Na₂Cd₂IrO₆ (C2/m, #12) by r²SCAN => heat of formation -1.23 eV per atom
NiFe₅(PO₄)₆ (P1, #1) by r2SCAN+U => heat of formation -2.08 eV per atom
TaNi4Pt (F-43m) by r²SCAN => heat of formation -0.39 eV per atom
Mg₃MnN₃ (P6₃/mmc, #194) by r²SCAN => heat of formation -0.74 eV per atom
NaCeMnS3 (Pnma) by r²SCAN => heat of formation -1.74 eV per atom
PaSnS₄ (C2/m, #12) by r2SCAN+rVV10 => heat of formation -1.13 eV per atom
Mg₇Ga₅Sn (Imm2, #44) by r²SCAN => heat of formation -0.05 eV per atom
InCrBr₂F (P4/mmm, #123) by r2SCAN+U+rVV10 => heat of formation -1.37 eV per atom
Ni2GeSi (Pmc21) by r²SCAN => heat of formation -0.35 eV per atom
Rb₂PuO₄ (I4/mmm, #139) by r2SCAN+U => heat of formation -2.44 eV per atom
Pd6GaAs (P4/mmm) by r²SCAN => heat of formation -0.34 eV per atom
Co₄Ni₁₅Pt (P4/mmm, #123) by r²SCAN => heat of formation -0.01 eV per atom
VMnCoIr (Pmmm, #47) by r²SCAN => heat of formation -0.34 eV per atom
MnRhIrGa (F-43m) by r²SCAN => heat of formation -0.60 eV per atom
CuS₆Br₂ (P-1, #2) by r2SCAN+rVV10 => heat of formation -0.11 eV per atom
Hf₂ZrAs (Cmcm, #63) by r²SCAN => heat of formation -0.76 eV per atom
Co12Ni17 (I-43m) by r²SCAN => heat of formation 0.06 eV per atom
La5RuIn2 (Pbam) by r²SCAN => heat of formation -0.48 eV per atom
YCuSnSeS₂ (Cmcm, #63) by r²SCAN => heat of formation -1.14 eV per atom
IrSbSe (Pca2₁, #29) by r²SCAN => heat of formation -0.55 eV per atom
Rh₃SnH (Pm-3m, #221) by r²SCAN => heat of formation -0.30 eV per atom
KAgRe₂O₈ (C2/m, #12) by r²SCAN => heat of formation -1.69 eV per atom
Pt₅Al (C2/m, #12) by r²SCAN => heat of formation -0.46 eV per atom
Ba₄CaSn₃O₁₂ (Im-3m, #229) by r²SCAN => heat of formation -2.40 eV per atom
RbBiH₂F₈ (P-1, #2) by r2SCAN+rVV10 => heat of formation -2.14 eV per atom
C₂₂H₁₂S₂ (P2₁, #4) by r2SCAN+rVV10 => heat of formation 0.05 eV per atom
YAg₂CuF₈ (P-1, #2) by r²SCAN => heat of formation -2.43 eV per atom
AuSn (P2₁/m, #11) by r²SCAN => heat of formation -0.10 eV per atom; vs lab value: AuSn (nickel arsenide structure, P63/mmc): formation enthalpy = -31 kJ/mol
Ba₂InGa₃Sn₄ (P-4m2, #115) by r²SCAN => heat of formation -0.42 eV per atom
CoPt₁₅Zn₄ (P4/mmm, #123) by r²SCAN => heat of formation -0.32 eV per atom
NdHoCl₃ (C2/m, #12) by r2SCAN+rVV10 => heat of formation -2.23 eV per atom
TlRhMo2O8 (P-3m1) by r²SCAN => heat of formation -1.72 eV per atom